Calculated properties

[PBEsol] rutile HfO2 (P42/mnm), +1.6% biaxial strain in the (001) plane, other dimensions held: ε_s = 29.8 [experiment: unstrained HfO2 (phase not stated): static permittivity = 21 (approximate value)]
[r²SCAN] ordered Ge0.5Si0.5O2 (Cmmm), +2.4% strain along [100], no Poisson relaxation: ε_s = 12.9